DFT results

intermetallic WRh3Al2 in No. 123 by optPBE-vdW → density of states N(E) averaged over approximately EF ± 0.4 eV 0.415 states/eV per atom
intermetallic Ta6PtSn in No. 200, neutral tin on the platinum site, 32-atom supercell by DFT-PBEsol → density of states N(E) averaged over approximately EF ± 0.4 eV 1.017 states/eV per atom
strontium bismuth arsenide (SrBiAs) in No. 63, neutral vacant strontium site, 30-atom supercell by DFT-PBEsol (remark: doubtful) → density of states N(E) averaged over approximately EF ± 0.4 eV 0.385 states/eV per atom
zirconium indium nitride (Zr3InN) in No. 63, oxygen substitutional on nitrogen, 1 out of 6 by DFT-HSE06 → density of states N(E) averaged over approximately EF ± 0.4 eV 0.398 states/eV per atom
hafnium zirconium phosphide (HfZr5P6) in No. 12, tantalum substitutional on zirconium (site 3 of 3), 1 out of 15 by DFT-PBEsol → density of states N(E) averaged over approximately EF ± 0.4 eV 0.501 states/eV per atom
Cu4 Ge1 P3 Sr2 in No. 115, neutral vacant phosphorus site (5-fold site), 40-atom supercell by DFT-PBEsol → density of states N(E) averaged over approximately EF ± 0.4 eV 0.286 states/eV per atom
PtNi3Si4 in P21/m, Sb substituting for Si (next to 6 Ni and 2 Si), 1 in 16 by DFT-r2SCAN → density of states N(E) averaged over approximately EF ± 0.4 eV 0.303 states/eV per atom
intermetallic CrAg7 in No. 225 by DFT-HSE06 → density of states N(E) averaged over approximately EF ± 0.4 eV 0.258 states/eV per atom, DOS spin polarization near EF -9.17 %, maximum local spin moment 4.290 μ_B
intermetallic TiTaAl4 in No. 119, neutral vacant aluminum site (next to 8 Al and 4 Ta), 24-atom supercell by DFT-HSE06 → density of states N(E) averaged over approximately EF ± 0.4 eV 0.361 states/eV per atom
S3 Se1 Sn1 Ta1 in No. 156, phosphorus substitutional on sulfur (site 2 of 3), 1 out of 12 by rVV10 → density of states N(E) averaged over approximately EF ± 0.4 eV 0.409 states/eV per atom
InAu7Ge2 in I4/mmm, Ni substituting for Au (4-fold site), 14.3% Ni by r²SCAN+SOC → density of states N(E) averaged over approximately EF ± 0.4 eV 0.401 states/eV per atom
Pt5Al in C2/m, Zn substituting for Pt (site 2 of 3), 1 in 30 by DFT-PBEsol → density of states N(E) averaged over approximately EF ± 0.4 eV 0.715 states/eV per atom
intermetallic CoGa5 in No. 140, neutral vacant cobalt site, 24-atom supercell by DFT-HSE06 → density of states N(E) averaged over approximately EF ± 0.4 eV 0.271 states/eV per atom
tantalum niobium molybdenum sulfide (Ta2NbMo2S10) in No. 1, antimony substitutional on sulfur (site 5 of 10), 1 out of 20 by rVV10 → density of states N(E) averaged over approximately EF ± 0.4 eV 0.458 states/eV per atom
Fe5Al4Si in P4/mmm, neutral Fe-on-Al antisite (14-fold site), 40-atom cell by DFT-PBEsol (remark: doubtful) → density of states N(E) averaged over approximately EF ± 0.4 eV 1.007 states/eV per atom, DOS spin polarization near EF -33.46 %, total spin magnetic moment of the cell 9.932 μ_B, maximum local spin moment 2.025 μ_B
ordered Ge0.4Si0.6C in No. 44 by SCAN+rVV10 → density of states N(E) averaged over approximately EF ± 0.4 eV 0.119 states/eV per atom
Zr3Ti4As4 in Immm, Ge substituting for As (8-fold site), 8.33% Ge by DFT-r2SCAN → density of states N(E) averaged over approximately EF ± 0.4 eV 0.635 states/eV per atom
orthorhombic CaVO3, sodium substitutional on vanadium, 1 out of 8 by vdW-DF-cx → density of states N(E) averaged over approximately EF ± 0.4 eV 0.292 states/eV per atom
B2 TiCo, lithium substitutional on titanium, 1 out of 16 by DFT-PBEsol → density of states N(E) averaged over approximately EF ± 0.4 eV 1.026 states/eV per atom, DOS spin polarization near EF 13.06 %, total spin magnetic moment of the cell 9.746 μ_B, maximum local spin moment 0.778 μ_B
platinum vanadium sulfide (PtV2S6), freestanding sheet by DFT-r2SCAN → density of states N(E) averaged over approximately EF ± 0.4 eV 0.204 states/eV per atom
YTaN2 in P63/mmc, La substituting for Y, 1 in 8 by DFT-r2SCAN → density of states N(E) averaged over approximately EF ± 0.4 eV 0.048 states/eV per atom
Y2TaNb3Ge4 in C222 by DFT-r2SCAN → density of states N(E) averaged over approximately EF ± 0.4 eV 0.300 states/eV per atom, ΔE_mix vs. I4/mmm YTa2Ge2 and I4/mmm YNb2Ge2 0.213 meV/atom
TaNb2MoC2 in P3m1, B substituting for C (next to 6 Nb), 1 in 8 by optPBE-vdW → density of states N(E) averaged over approximately EF ± 0.4 eV 0.401 states/eV per atom
yttrium platinum palladium boride (Y2Pt2Pd4B) in No. 139, titanium substitutional on yttrium, with 12.5% titanium by DFT-PBEsol → density of states N(E) averaged over approximately EF ± 0.4 eV 0.501 states/eV per atom
silver rhodium bromide (Ag2RhBr6) in No. 162 by r²SCAN+rVV10 → density of states N(E) averaged over approximately EF ± 0.4 eV 0.784 states/eV per atom
Sc2CoAs in Amm2 by vdW-DF3-opt2 → density of states N(E) averaged over approximately EF ± 0.4 eV 0.729 states/eV per atom
Hf2TaMoSi2 in Pmc21 by HSE12s → density of states N(E) averaged over approximately EF ± 0.4 eV 0.217 states/eV per atom
intermetallic Ni4Zn in No. 166, neutral vacant zinc site, 35-atom supercell by SOGGA11 → density of states N(E) averaged over approximately EF ± 0.4 eV 1.428 states/eV per atom, DOS spin polarization near EF -40.12 %, total spin magnetic moment of the cell 11.38 μ_B, maximum local spin moment 0.575 μ_B
thallium telluride (TlTe) in No. 15, bismuth substitutional on thallium, 1 out of 16 by DFT (LDA) → density of states N(E) averaged over approximately EF ± 0.4 eV 0.210 states/eV per atom
ordered Zr0.2Ti0.8N in No. 87, oxygen substitutional on nitrogen (next to 5 Ti and 1 Zr), 1 out of 15 by DFT-PBEsol → density of states N(E) averaged over approximately EF ± 0.4 eV 0.432 states/eV per atom
YbNi4P2 in P42/mnm, neutral Ni vacancy, 28-atom cell by DFT-r2SCAN (remark: doubtful) → density of states N(E) averaged over approximately EF ± 0.4 eV 1.751 states/eV per atom
yttrium rhodium germanide (YRhGe) in No. 62, neutral vacant germanium site, 24-atom supercell by DFT-HSE06 → density of states N(E) averaged over approximately EF ± 0.4 eV 0.416 states/eV per atom